DFT results

OFR2 gives Ge2 Zr3 (P4/mbm, no. 127) a density of states within about 0.4 eV of the Fermi level of 0.717 states/eV per atom.